Computed values

[GFN1-xTB (tight binding)] B₆N₃AsP₂ (Cm): computed band gap = 1.50 eV
[PBEsol] Ba₃ZrTi₂O₉ (P4mm), at 15 GPa: atomic volume = 12.3 Å^3/atom
[mBJ] ZnGeTi₂O₆ (R3), -3% biaxial strain in the (0001) plane: hole effective mass (harmonic mean over directions) = 1.925 m_0
[PBE] NbW3C4 (Imm2), +3% biaxial strain in the (100) plane: longest C bond length in the first coordination shell = 2.306 angstrom, strain along the (100) plane normal = -1.718 %